Formula & Space group & Case & Theory & Result & measured \\
\hline
AgAlZr2 & No. 123 & - & hybrid DFT (HSE06) & lowest optical phonon at the zone centre (negative if imaginary) 112.7 cm⁻¹ & - \\
MgPdInSn & P3m1 & - & DFT (PBEsol) & lowest optical phonon at the zone centre (negative if imaginary) 82.53 cm⁻¹; resistivity from phonons at 300 K (in the basal plane) 12.29 μΩ cm; resistivity from phonons at 300 K (along c) 17.78 μΩ cm; electron-phonon coupling constant λ 0.408; electrons' mean free path at 300 K 10.54 nm & - \\
α-PbO & P4/nmm & -1.5% uniaxial strain along [001] & r2SCAN+rVV10 & lowest optical phonon at the zone centre (negative if imaginary) 86.82 cm⁻¹; mean lattice thermal conductivity at 300 K 7.987 W/(m K); lattice thermal conductivity across the c axis at 300 K 10.90 W/(m K); lattice thermal conductivity along the c axis at 300 K 2.162 W/(m K); mean lattice thermal conductivity at 300 K with a single isotope of each element 7.997 W/(m K) & unstrained PbO (phase not stated): thermal conductivity 2.77 W/(m K) (ceramic, 311 K, bulk density 7.98 g/cm3, not fully dense), thermal conductivity 2.77 W/(m K) (ceramic, 311 K, not fully dense, bulk density 7.98 g/cm3, high vacuum apparatus), thermal conductivity 2.8 W/(m K) (298 K) \\
Heusler Co2MnSi & No. 225 & under biaxial strain of +4.5% in the (110) plane & DFT (PBEsol) & lowest optical phonon at the zone centre (negative if imaginary) 225.0 cm⁻¹ & - \\
Ga2Ni2Sn & No. 164 & (0001) in-plane biaxial strain of -4.5%, no out-of-plane cell relaxation & hybrid DFT (HSE06) & lowest optical phonon at the zone centre (negative if imaginary) 135.1 cm⁻¹ & - \\
CuGaIrPd & No. 216 & under biaxial strain of +1% in the (001) plane & rev-vdW-DF2 & lowest optical phonon at the zone centre (negative if imaginary) 132.5 cm⁻¹ & - \\
CoMo3 & Immm & - & EAM (force field) & lowest optical phonon at the zone centre (negative if imaginary) 134.5 cm⁻¹ & - \\
Ga2NbRh3 & No. 123 & - & DFT (PBEsol) & lowest optical phonon at the zone centre (negative if imaginary) 96.34 cm⁻¹ & - \\
AlN3Y2 & No. 71 & under biaxial strain of +1.6% in the (010) plane & DFT (PBEsol) & lowest optical phonon at the zone centre (negative if imaginary) -266.2 cm⁻¹ & - \\
Ba3In2O6 & No. 139 & under +4.5% shear between [110] and [001] & DFT (r2SCAN) & lowest optical phonon at the zone centre (negative if imaginary) 59.68 cm⁻¹ & - \\
Co4HfNbSi4 & No. 65 & - & MACE-MPA-0 (machine-learned potential) & lowest optical phonon at the zone centre (negative if imaginary) 80.48 cm⁻¹ & - \\
FePTe & No. 14 & lattice parameters set to FeAsTe values & PBE0 & lowest optical phonon at the zone centre (negative if imaginary) 114.0 cm⁻¹ & - \\
Fe5Zr & No. 216 & at p = 5 GPa & hybrid DFT (HSE06) & lowest optical phonon at the zone centre (negative if imaginary) 168.1 cm⁻¹ & - \\
CaAu2Si2 & I4/mmm & - & optPBE-vdW & lowest optical phonon at the zone centre (negative if imaginary) 39.15 cm⁻¹ & - \\
IrMgRhTi & No. 216 & - & hybrid DFT (HSE06) & lowest optical phonon at the zone centre (negative if imaginary) 193.3 cm⁻¹ & - \\
BaCdGaPd & No. 160 & ε_[0001] = -1%, uniaxial & DFT (r2SCAN) & lowest optical phonon at the zone centre (negative if imaginary) 63.40 cm⁻¹ & - \\
Mg4SSeTe2 & P3m1 & - & DFT (r2SCAN) & lowest optical phonon at the zone centre (negative if imaginary) 32.71 cm⁻¹ & - \\
As5Ga6P & No. 21 & - & DFT (PBEsol) & lowest optical phonon at the zone centre (negative if imaginary) 71.98 cm⁻¹ & - \\
Ge2Ni2Sc & No. 139 & - & hybrid DFT (HSE06) & lowest optical phonon at the zone centre (negative if imaginary) 89.08 cm⁻¹ & - \\
AlCo3Mn2 & No. 65 & under biaxial strain of +2.25% in the (100) plane & MACE-MPA-0 (machine-learned potential) & lowest optical phonon at the zone centre (negative if imaginary) 132.6 cm⁻¹ & - \\
Cs3TlF4 & R3m & +2% biaxial strain in the (0001) plane & PET-MAD-S 1.6 (machine-learned potential) & lowest optical phonon at the zone centre (negative if imaginary) 27.71 cm⁻¹ & - \\
D022 NbAl3 & I4/mmm & -1.5% uniaxial strain along [100], other dimensions held & DFT (PBEsol) & lowest optical phonon at the zone centre (negative if imaginary) 176.4 cm⁻¹ & - \\
Ge2Pb7Sn3 & No. 8 & - & DFT (r2SCAN) & lowest optical phonon at the zone centre (negative if imaginary) 13.73 cm⁻¹ & - \\
Hf2S & P63/mmc & +2.4% uniaxial strain along [11-20], other dimensions held & hybrid DFT (HSE06) & lowest optical phonon at the zone centre (negative if imaginary) 78.47 cm⁻¹ & - \\